| Compound | Symmetry | Case | Theory | Remark | Result |
|---|---|---|---|---|---|
| BiNiSe | P213 | (100) surface | r²SCAN+rVV10 | - | surface energy 0.71 J/m² |
| yttrium gallium garnet (Y₃Ga₅O₁₂) | - | - | r²SCAN | - | binding energy of a hydrogen-like donor 38.55 meV; orbital radius of a hydrogen-like donor 14.8 Å; static permittivity that screens a point charge 12.5 |
| LaPdCu4 | F-43m | interstitial H | r²SCAN | - | binding energy of one added H atom 0.18 eV; volume that one added H atom takes up 3.6 Å³; change of the cell's net moment with one H atom added 0.00 μB |
| MoB2P4 | P63/mmc | (10-10) surface | r²SCAN | - | surface energy 1.71 J/m² |
| β1-K₂ThF₆ | - | - | HSE | - | computed band gap 8.92 eV |
| AgAlGeSe₄ | I4̄ | - | DD-RSH-CAM with spin-orbit coupling | - | computed excess of the least direct gap over the band gap by DD-RSH-CAM 0.00 eV |
| CoP2 | Pa-3 | - | r²SCAN | - | volume 13.2 Å³ per atom |
| H2P–Si–Si–F dimers at +0.5% strain | - | - | GGA-PBE | - | strain and crowding energy 0.05 eV per dimer; ionisation energy 5.27 eV |
| EuF2 | Fm-3m | - | r²SCAN | the magnetic order is undecided | net magnetic moment 2.33 μB per atom |
| (P, Cl)-codoped ZnTe (10^16.9 and 10^17 cm⁻³, respectively) grown at 400 °C and an anion share of 0.3 | - | - | VASP (PBEsol) | - | log10 of the holes per cm³ 15.54; acceptor level 0.0447 eV; log10 of the compensating charge per cm³ 17; supersaturation 0.573 eV |
| RhTaO₄ | Cmmm | - | HSE06 with spin-orbit coupling | - | excess of the least direct gap over the band gap by HSE06 with spin-orbit coupling 0.00 eV; narrowing of HSE06's band gap by spin-orbit coupling -0.05 eV |
| SnS, doped with 10^16.3 cm⁻³ Na, grown at 300 °C with anion share 1 | - | - | VASP (PBEsol with hybrid band edges) | - | log10 of the holes per cm³ 18.29; acceptor level 0.00140 eV; supersaturation -0.566 eV |
| RbIr₂As₂ | I4/mmm | (001) facet | r²SCAN | - | surface energy 0.34 J/m² |
| VO3 (threefold site) adjacent to Mg in ZrO₂ with Δμ(O) = −4.5 eV | - | - | VASP (PBEsol, Makov-Payne) | Fermi level 2 eV below the conduction edge | formation energy 1.88 eV |
| Lu3CSb | Pm-3m | (100) surface | r²SCAN | on the Lu2C side of (100), nearest to Lu | barrier to splitting adsorbed H2 in r2SCAN 0.32 eV; barrier to splitting gaseous H2 in r2SCAN 0.09 eV; energy of H2's fragments side by side in r2SCAN -1.48 eV; transition-state energy for splitting H2 in r2SCAN 0.09 eV |
| KNbB₂O₆ | Cc | - | r²SCAN | - | density 3.12 g/cm³; energy above competing phases 10 meV/atom; cohesive energy 6.36 eV/atom |
| RaCuN | Cmcm | - | HSE | - | computed least direct gap 0.15 eV |
| Cu on Cu(100) at +2% strain, at 355 K and 0.1 ML/s | - | - | PBE barriers and bonds in kinetic Monte Carlo | - | log10 of the islands per cm² 12.69; seed left bare at 1 ML 5.16 % |
| RaNi12B6 | Cmcm | (001) surface, no spin | r²SCAN | - | surface energy 2.02 J/m² |
| LaNiGe₂ | Cmcm | (110) facet, no spin | r²SCAN | - | work function 2.95 eV |
| ZnPtV2O8 | C2/m | N on O's site | the study of a defect (r²SCAN, against HSE06's band edges) | - | defect's formation energy in mid-gap, under the growth that favours it 4.47 eV; peak energy of the acceptor's emission 1.22 eV; defect's classical barrier to capture 0.75 eV |
| Rb₂NaHoCl₆ | I4/m | - | r²SCAN+rVV10 | - | volume 28.6 Å³ per atom |
| LiBiMgCl₆ | R3 | - | r²SCAN+rVV10 | - | formation energy -1.75 eV per atom |
| Y₂RuIn | P4/mmm | (001) facet | r²SCAN+rVV10 | - | surface energy 1.24 J/m² |